Simulation summary

Compound	Symmetry	System	Method	Remark	Solution energy (Rh-rich, Pt from bulk Pt) [eV]	Solution energy (Al-rich, Pt from bulk Pt) [eV]
RhAl	Pm-3m	Pt on Al's site, rich limits set by the pure elements or spontaneous vacancies, ignoring other compounds	optB86b-vdW on r2SCAN geometries	not checked against measurements	0.08	1.82